DFT results

transition-state theory on ωB97M-V//r2SCAN+rVV10 run on β-Si3N4(0001) surface with 6.0 NH2/nm² and 6.0 NH/nm², reaction N-Hf(C5H5)(NMe2)2* + NH3 → N-Hf(C5H5)(NH2)(NMe2)* + HNMe2 (co-reactant's ligand exchange; following N-H* + HfCp(NMe2)3 → N-Hf(C5H5)(NMe2)2* + HNMe2; the grafted Hf is bonded to one NH of the surface), 1.50 nm² simulation cell (remark: r2SCAN+rVV10 missed its lab check on barriers) finished: log10(k/s⁻¹) from the adsorbed state at 300 °C = 5.2, log10(k/s⁻¹) from the adsorbed state at 400 °C = 6.1
harmonic transition-state theory on r2SCAN+rVV10//rev-vdW-DF2 run on chain-breaking step C6* → CCCC* + C2* on the Ni/Si-terminated NiSi(111) slab, chain-C6: a chain of bare carbon atoms (remark: the same calculation in rev-vdW-DF2 missed its lab check on barriers; the saddle has no imaginary mode on a rigid slab; the barrier may be too low, as DFT didn't follow the whole path) finished: common logarithm of the rate constant of the back reaction in s⁻¹ per site, at 300 °C and unit coverages = -1.8
r²SCAN run on amorphous Ga-Zn oxide (Ga:Zn = 1:2), O atom (bonded to 3 Ga at 1.83 to 2.08 Å), defect-free, quenched sample 1 (remark: such values missed their lab check; a learned potential made the glass) finished: ¹⁷O C_Q = 5.33 MHz, ηQ = 0.85
B2GP-PLYP-D3(BJ)//ωB97X-D3(BJ) run on the gas-phase dissociative ionization e⁻ + MoO2Cl(OH) → MoO2(OH) + Cl⁺ + 2 e⁻ (remark: not checked against measurements) finished: minimum energy thermochemically required for the reaction at 0 K = 17.29 eV
PBEsol on HSE06 geometries run on β-gallium sesquioxide, copper atom occupying a gallium lattice site, charge 0, spin 1, on the Ga site with 6 O at a mean 2.00 Å, about Cs symmetry, nucleus: O with 2 Ga at 1.84 to 1.94 Å and 1 Cu at 1.97 Å, 1.97 Å from the atom with the most spin, mean of 2 alike finished: ¹⁷O isotropic hyperfine coupling constant = -25.8 MHz, anisotropic part b of the ¹⁷O hyperfine interaction (A∥ = a_iso + 2b) = -14.8 MHz, ¹⁷O NQCC = 6.05 MHz, local spin population from Voronoi analysis = 0.182 electrons
scalar-relativistic r2SCAN run on two-atom system of uncharged N and S in free space, lowest state found, a positive value means S is the positive end of the dipole finished: dipole moment at a separation of 0.1 Å = 3.79 D, dipole moment at a separation of 0.125 Å = 3.64 D, dipole moment at a separation of 0.15 Å = 3.53 D, dipole moment at a separation of 0.2 Å = -3.80 D, dipole moment at a separation of 0.25 Å = -3.99 D, dipole moment at a separation of 0.3 Å = -4.12 D
rev-vdW-DF2//r2SCAN+rVV10 run on amorphous HfO2 with 6.7 OH per nm², inhibitor layer of 1,2,4-triazole (bound by triazole + OH* → C2H2N3* + H2O), 1.19 nm² cell (remark: r2SCAN+rVV10 missed its lab check on layers' densities and losses; one patch of a glass that a learned potential made) finished: saturated surface coverage, with filling stopped when sites run out or the energy gain per further molecule is more than 0.8 eV below that of the first = 4.2 molecules per nm²
rev-vdW-DF2 run on C6H6 overlayer on Mo(111), periodic surface cell of 1.55 square nanometres (remark: a forced packing, past saturation) finished: work function at a coverage of 3.2 per nm² = 3.36 eV, average Bader charge per adsorbate at a coverage of 3.2 nm⁻² = -0.99 e
ωB97X-D3(BJ) run on gaseous Ta(NEtMe)⁺, quartet, rearranged, cation of: (ethylmethylamido)tantalum (remark: a ground state's spin is unsure) finished: d(Ta–N) = 1.871 angstrom
RPBE + Boltzmann transport run on YNi4B (space group P6/mmm) (remark: the same calculation in r2SCAN missed its lab check) finished: electrical resistivity due to phonon scattering at 673 K, current along a = 73.2 μΩ-cm, phonon-limited electrical resistivity along c at 673 K = 25.8 μΩ-cm, direction-averaged phonon-limited resistivity at 673 K = 45.4 μΩ-cm
r2SCAN+rVV10 run on clean Si(001)-2x1, reaction BH3(g) → BH2* + H* (dissociative adsorption; BH2 goes to the As atom and H to the Si atom) at the two atoms of one dimer (bare Si and bare As), 2.36 nm² simulation cell (remark: not checked against measurements) finished: reaction energy ΔE, separated reactants → product, at the most favorable site found = -1.15 eV
ωB97X-D3(BJ) run on gaseous Ru(iPrCp), name: (isopropylcyclopentadienyl)ruthenium finished: Hirshfeld charge on Ru = 0.23 e, Hirshfeld charge on the isopropylcyclopentadienyl ligand = -0.23 e, Ru Hirshfeld spin population = 0.87, Hirshfeld spin population on the isopropylcyclopentadienyl ligand = 0.13